Simulation summary

DFT-r2SCAN run on orthorhombic titanium silicide TiSi2 (Fddd), bound Cl–vacancy pair, with the vacancy on the Si site,, Cl coordinated by 5 Ti and 9 Si, vacancy formation energy included, Cl referenced to Cl2 gas and removed Si to elemental Si (remark: not checked against measurements) finished: energy of solution ΔE_sol (ZPE not included) = 1.02 eV, solution energy E_sol including zero-point energy = 1.04 eV
r2SCAN+rVV10 on rescaled r2SCAN geometries run on TiAl3 (I4/mmm), N trapped at a vacancy of Ti, N next to 4 Al and 1 Ti, including the vacancy's formation, N taken from NH3 with release of H2, removed Ti referred to the pure element (remark: not checked against measurements) finished: energy of solution ΔE_sol (ZPE not included) = 2.60 eV, solution energy including r2SCAN zero-point energy = 2.16 eV
optB86b-vdW on r2SCAN geometries run on cubic hafnium nitride HfN (Fm-3m), Ru atom occupying a Hf lattice site, chemical-potential range limited by precipitation of the pure elements or by vacancies forming spontaneously, without other compounds as competing phases (remark: not checked against measurements) finished: Ru impurity formation energy in the Hf-rich limit, referenced to bulk Ru = 4.14 eV, Ru impurity formation energy in the N-rich limit, referenced to bulk Ru = 2.48 eV
r2SCAN+rVV10 run on Si36N22C28H54 model of a-SiCN:H at 39 at% H, one He atom, lowest-energy site in one cell, centered 2.45 Å from the nearest atom of the pristine glass, shortest contact He–H 2.53 Å (remark: not checked against measurements; the glass is a bond-switching model) finished: ΔE_sol (free gas → dissolved state, negative if exothermic) = -0.02 eV, zero-point correction to the dissolution energy = 0.02 eV
DD-PBE0 on r2SCAN geometries run on an extra In atom in amorphous SiO2 with one OH group to six Si, charge +2, Fermi level at mid-gap, mean over cells' lowest sites (remark: not checked against measurements; the glass is a bond-switching model) finished: incorporation energy relative to an isolated In atom = -0.47 eV
r2SCAN+rVV10 on r2SCAN geometries run on an extra Sb atom in hydrogenated amorphous silicon nitride (SiN:H) with 20% H, charge -1, Fermi level at mid-gap, mean over cells' lowest sites (remark: not checked against measurements; the glass is a bond-switching model; the guest binds to a flaw of the glass in some cells) finished: solution energy relative to bulk Sb = 1.55 eV, incorporation energy relative to an isolated Sb atom = -1.24 eV
PBEsol on rescaled r2SCAN geometries run on TiN (Fm-3m), interstitial O, most stable site, O next to 4 Ti and 4 N, O taken from O2 gas (remark: not checked against measurements) finished: energy of solution ΔE_sol (ZPE not included) = 2.22 eV, solution energy including r2SCAN zero-point energy = 2.30 eV
optB86b-vdW on r2SCAN geometries run on tetragonal titanium aluminum nitride TiAlN2 (I41/amd), Si atom occupying a Ti lattice site, alloy with ordered site occupancies (remark: not checked against measurements) finished: solution energy of Si relative to bulk Si and bulk Ti = 3.18 eV
PBE0-D3(BJ) on r2SCAN+rVV10 geometries run on Si32P4O74 supercell representing PSG with Si/P = 8, one CO2 molecule, lowest-energy site in one cell, centered 2.78 Å from the nearest atom of the pristine glass, shortest contact C–O 2.82 Å (remark: not checked against measurements; the glass is a bond-switching model) finished: ΔE_sol (free gas → dissolved state, negative if exothermic) = -0.43 eV
r2SCAN+rVV10 on rescaled r2SCAN geometries run on Ta (Im-3m), F trapped at a vacancy, F next to 5 Ta, including the vacancy's formation, F taken from F2 gas (remark: not checked against measurements) finished: energy of solution ΔE_sol (ZPE not included) = -0.66 eV, solution energy including r2SCAN zero-point energy = -0.65 eV
RPBE on rescaled r2SCAN geometries run on Ag (Fm-3m), interstitial O, most stable site, O next to 6 Ag, O taken from H2O with release of H2 (remark: the same calculation in r2SCAN missed its lab check on heats of solution) finished: energy of solution ΔE_sol (ZPE not included) = 2.86 eV, solution energy including r2SCAN zero-point energy = 2.63 eV
r2SCAN+rVV10 on rescaled r2SCAN geometries run on WSi2 (I4/mmm), B trapped at a vacancy of W, B next to 4 Si and 3 W, including the vacancy's formation, B taken from B2H6 with release of H2, removed W referred to the pure element (remark: not checked against measurements; vacancy energies converge slowly with the cell's size in this crystal) finished: energy of solution ΔE_sol (ZPE not included) = 5.30 eV, solution energy including r2SCAN zero-point energy = 4.98 eV
r2SCAN+rVV10 on r2SCAN geometries run on Ru atom dissolved interstitially in amorphous La2Si2O7, charge state 0, averaged over the lowest-energy site in each cell (remark: not checked against measurements; a learned potential made the glass) finished: solution energy relative to bulk Ru = 3.27 eV, incorporation energy relative to an isolated Ru atom = -3.40 eV
r2SCAN+rVV10 on r2SCAN geometries run on Al atom dissolved interstitially in amorphous Sc2O3, q = +3, midgap Fermi level, mean over the most stable site in each supercell (remark: not checked against measurements; a learned potential made the glass; the glass settled further in some cells) finished: solution energy relative to bulk Al = -4.45 eV, incorporation energy relative to an isolated Al atom = -8.18 eV
RPBE on r2SCAN geometries run on cubic Ni-Al compound NiAl (Pm-3m), Zn atom occupying a Ni lattice site, chemical-potential range limited by precipitation of the pure elements or by vacancies forming spontaneously, without other compounds as competing phases (remark: not checked against measurements) finished: Zn impurity formation energy in the Ni-rich limit, referenced to bulk Zn = 1.41 eV, Zn impurity formation energy in the Al-rich limit, referenced to bulk Zn = 0.37 eV
r2SCAN+rVV10 run on SiOₓ (amorphous, x = 1.75, cell formula Si40O70), one H2 molecule, lowest-energy site in one cell, centered 3.08 Å from the nearest atom of the pristine glass, shortest contact H–O 2.72 Å (remark: not checked against measurements; the glass is a bond-switching model) finished: ΔE_sol (free gas → dissolved state, negative if exothermic) = -0.14 eV, zero-point correction to the dissolution energy = 0.05 eV
PBEsol on r2SCAN geometries run on extra molybdenum atom in amorphous SiOₓ where x = 1.5, q = +1, midgap Fermi level, mean over the most stable site in each supercell (remark: not checked against measurements; the glass is a bond-switching model; the glass settled further in some cells; this method may prefer other sites) finished: solution energy relative to bulk Mo = 4.65 eV, incorporation energy relative to an isolated Mo atom = -2.47 eV
optB86b-vdW on r2SCAN geometries run on cubic zirconium nitride ZrN (Fm-3m), Ni atom occupying a N lattice site (remark: not checked against measurements) finished: dissolution energy of Ni with bulk Ni and N2 as reference states = 4.83 eV
r2SCAN+rVV10 run on methyl-terminated OSG (SiCOH) with Me/Si = 1.0 (Si22C22O33H66 cell), one HCl molecule, lowest-energy site in one cell, centered 2.51 Å from the nearest atom of the pristine glass, shortest contact H–O 1.82 Å (remark: not checked against measurements; the glass is a bond-switching model) finished: ΔE_sol (free gas → dissolved state, negative if exothermic) = -0.42 eV, zero-point correction to the dissolution energy = 0.06 eV
DFT-r2SCAN run on cubic Rh-Al compound RhAl (Pm-3m), bound C–vacancy pair, with the vacancy on the Al site,, C coordination: 1 Al + 4 Rh, vacancy E_f included, reference states: C (diamond) and pure Al (remark: not checked against measurements) finished: energy of solution ΔE_sol (ZPE not included) = 6.01 eV
PBEsol on r2SCAN geometries run on cubic Ru-Al compound RuAl (Pm-3m), W atom occupying an Al lattice site, chemical-potential range limited by precipitation of the pure elements or by vacancies forming spontaneously, without other compounds as competing phases (remark: not checked against measurements) finished: W impurity formation energy in the Ru-rich limit, referenced to bulk W = -0.92 eV, W impurity formation energy in the Al-rich limit, referenced to bulk W = 0.33 eV
DFT-r2SCAN run on hexagonal niobium nitride NbN (P-6m2), Ru atom occupying a Nb lattice site, chemical-potential range limited by precipitation of the pure elements or by vacancies forming spontaneously, without other compounds as competing phases (remark: not checked against measurements) finished: Ru impurity formation energy in the Nb-rich limit, referenced to bulk Ru = 3.82 eV, Ru impurity formation energy in the N-rich limit, referenced to bulk Ru = 1.16 eV
DD-PBE0 on r2SCAN geometries run on Cu atom dissolved interstitially in amorphous Sc2O3, q = -1, midgap Fermi level, mean over the most stable site in each supercell (remark: not checked against measurements; a learned potential made the glass) finished: incorporation energy relative to an isolated Cu atom = 0.54 eV
r2SCAN+rVV10 on r2SCAN geometries run on an extra Ru atom in amorphous MgSiO3, charge 0, mean over cells' lowest sites (remark: not checked against measurements; a learned potential made the glass; the glass settled further in some cells) finished: solution energy relative to bulk Ru = 4.21 eV, incorporation energy relative to an isolated Ru atom = -2.46 eV
PBEsol on r2SCAN geometries run on one excess Sb atom in methyl-terminated silicate glass (SiCOH) having 2 methyl groups per 3 Si atoms, q = +2, midgap Fermi level, mean over the most stable site in each supercell (remark: not checked against measurements; the glass is a bond-switching model) finished: solution energy relative to bulk Sb = 5.48 eV, incorporation energy relative to an isolated Sb atom = 2.38 eV
rev-vdW-DF2 on r2SCAN+rVV10 geometries run on glassy Si4O5N2, one NO molecule, lowest-energy site in one cell, centered 2.69 Å from the nearest atom of the pristine glass, shortest contact N–O 2.72 Å (remark: not checked against measurements; a learned potential made the glass; the search can miss sites where the gas takes an electron or reacts) finished: ΔE_sol (free gas → dissolved state, negative if exothermic) = -0.17 eV
PBEsol on rescaled r2SCAN geometries run on V (Im-3m), H trapped at a vacancy, H next to 5 V, including the vacancy's formation, H taken from H2 gas (remark: not checked against measurements; run without spin, though r2SCAN would give the crystal moments) finished: energy of solution ΔE_sol (ZPE not included) = 1.68 eV, solution energy including r2SCAN zero-point energy = 1.74 eV
RPBE on r2SCAN geometries run on hexagonal vanadium aluminum carbide V2AlC (P63/mmc), Si atom occupying a C lattice site (remark: not checked against measurements) finished: Si impurity formation energy, referenced to bulk Si and diamond = 3.86 eV
r2SCAN+rVV10 run on Si46N32C26H28 model of a-SiCN:H at 21 at% H, one Kr atom, lowest-energy site in one cell, centered 2.08 Å from the nearest atom of the pristine glass, shortest contact Kr–H 2.63 Å (remark: not checked against measurements; the glass is a bond-switching model; bonds of the glass change) finished: ΔE_sol (free gas → dissolved state, negative if exothermic) = -0.15 eV, zero-point correction to the dissolution energy = 0.01 eV
DD-PBE0 on r2SCAN geometries run on one excess Sr atom in methyl-terminated silicate glass (SiCOH) having 2 methyl groups per 3 Si atoms, charge state 0, averaged over the lowest-energy site in each cell (remark: not checked against measurements; the glass is a bond-switching model) finished: incorporation energy relative to an isolated Sr atom = -1.26 eV
RPBE on r2SCAN geometries run on tetragonal titanium tantalum nitride TiTaN2 (I41/amd), Co atom occupying a N lattice site, alloy with ordered site occupancies (remark: not checked against measurements) finished: dissolution energy of Co with bulk Co and N2 as reference states = 3.95 eV
PBEsol on r2SCAN geometries run on WN (Pm-3m), Si on N's site (remark: not checked against measurements) finished: dissolution energy of Si with bulk Si and N2 as reference states = 2.57 eV